Formula	Space group	System	lab value	Method	Result
bismuth zinc titanate	P312	-	-	r2SCAN+D4	density ρ 7.56 g cm⁻³; energy relative to competing phases 164 meV/atom
Co₃WN₅	P3m1	-	-	r2SCAN	density ρ 8.14 g cm⁻³; atomization energy per atom 5.15 eV/atom; electronic DOS g(E_F) 0.206 per eV per atom
Ba₃BiSnO₄	P1	-	-	r2SCAN	density ρ 5.87 g cm⁻³; energy relative to competing phases 171 meV/atom; atomization energy per atom 4.67 eV/atom
LaVAl₂	P-1	-	-	r2SCAN	density ρ 4.92 g cm⁻³; energy relative to competing phases 95 meV/atom; atomization energy per atom 4.29 eV/atom; electronic DOS g(E_F) 0.68 per eV per atom
Ti₃BO	Cmcm	-	-	r2SCAN	density ρ 4.90 g cm⁻³; energy relative to competing phases 56 meV/atom; atomization energy per atom 6.11 eV/atom; electronic DOS g(E_F) 0.42 per eV per atom
FeCo	P6₃/mmc	-	FeCo (phase not stated): density 8031 kg/m³, or 8.031 g/cm³	r2SCAN	density ρ 8.25 g cm⁻³; energy relative to competing phases 271 meV/atom; atomization energy per atom 4.64 eV/atom; electronic DOS g(E_F) 0.41 per eV per atom
Li₃MnAl₃O₇	R-3m	-	-	r2SCAN+U	density ρ 3.73 g cm⁻³; energy relative to competing phases 50 meV/atom
Ti₇TaC₈	Fm-3m	-	-	r2SCAN	density ρ 6.19 g cm⁻³; energy relative to competing phases -2 meV/atom; atomization energy per atom 7.33 eV/atom; electronic DOS g(E_F) 0.17 per eV per atom
MoMnSi	Pnma	-	-	r2SCAN	density ρ 7.32 g cm⁻³; atomization energy per atom 4.87 eV/atom; electronic DOS g(E_F) 0.364 per eV per atom
SrTh₂H₆	P-3m1	-	-	r2SCAN	density ρ 7.14 g cm⁻³; energy relative to competing phases 7 meV/atom; atomization energy per atom 3.66 eV/atom; electronic DOS g(E_F) 0.18 per eV per atom
molybdenum hemicarbide	I4₁/amd	-	Mo2C (cph (L'_3), P63/mmc): density 9.18 g/cm³ (293 K); Mo2C (β, hexagonal, P63/mmc): cohesive energy 7.18 eV per atom (atomization energy from thermochemical data at 298 K)	r2SCAN	density ρ 9.18 g cm⁻³; atomization energy per atom 6.35 eV/atom; electronic DOS g(E_F) 0.424 per eV per atom
ZnPd2SiO5	P2221	no spin	-	r2SCAN	density ρ 5.79 g cm⁻³; atomization energy per atom 4.76 eV/atom; electronic DOS g(E_F) 0.083 per eV per atom
CdZn₂TeSe₂	Cc	-	-	r2SCAN+rVV10	density ρ 5.60 g cm⁻³; energy relative to competing phases 32 meV/atom; atomization energy per atom 2.79 eV/atom
ScW₂CoB₃	Cmcm	-	-	r2SCAN	density ρ 11.20 g cm⁻³; energy relative to competing phases 115 meV/atom; atomization energy per atom 6.62 eV/atom; electronic DOS g(E_F) 0.39 per eV per atom
BaZn₄O₅	Pmn2₁	-	-	r2SCAN	density ρ 6.23 g cm⁻³; energy relative to competing phases 36 meV/atom; atomization energy per atom 4.06 eV/atom
Y₂W₂O₇	Imma	-	-	r2SCAN+U	density ρ 7.96 g cm⁻³; energy relative to competing phases 56 meV/atom